First-principles data

With GGA-PBEsol, we obtain for TaNb4Se4 (space group I4/m) a DOS within ~0.4 eV of EF of 0.525 states/eV per atom and an energy of mixing ΔE_mix (reference states: Nb5Se4 and Ta5Se4, both in space group I4/m) of -19.55 meV/atom. With HSE06 hybrid DFT, we obtain for Fe5Co2Ni (space group Pm) a DOS within ~0.4 eV of EF of 0.352 states/eV per atom, a spin polarization P close to the Fermi level of -37.29 % and a highest spin moment of any atom of 3.110 μB. With v2-sregTM, we obtain for W substituting for Mo (next to 1 Mo and 7 Ta) in Ta4Mo3 (space group R3m) (1 in 12) a DOS within ~0.4 eV of EF of 0.844 states/eV per atom. Calculations on Mg on the Ag site in AgCu4Bi (space group F-43m) (1 of 4 replaced) with r2SCAN+rVV10+SOC (remark: doubtful) yield a DOS within ~0.4 eV of EF of 0.244 states/eV per atom. Calculations on a neutral vacancy on the O sublattice (next to 2 Pt and 1 Ru) in RuPtO4 (space group P21/c) (periodic cell with 24 atoms) with GGA-PBEsol yield a DOS within ~0.4 eV of EF of 0.524 states/eV per atom. Calculations on O substituting for C in Ti3TaC (space group C2/m) (1 in 6) with GGA-PBEsol yield a DOS within ~0.4 eV of EF of 1.020 states/eV per atom. With r2SCAN meta-GGA, we obtain for a neutral vacancy on the Ni sublattice (site 4 of 4) in Fe2Ni9Zn (space group P4/mmm) (periodic cell with 48 atoms) a DOS within ~0.4 eV of EF of 0.617 states/eV per atom, a spin polarization P close to the Fermi level of -50.47 %, a net magnetic moment of the simulation cell (spin only) of 45.74 μB and a highest spin moment of any atom of 3.201 μB. Calculations on TiMoS3Te (space group P3m1) with OFR2 yield a DOS within ~0.4 eV of EF of 0.402 states/eV per atom.